{"compound": "tetragonal Sr2CaMgF8", "space_group": "I4/mmm, tetragonal", "method": "PBE+D3(BJ)", "remark": "doubtful: the cell and its end members may not have kept one structure", "energy of mixing from SrCaF4 and SrMgF4 in the P4/mmm structure [meV/atom]": 3.345}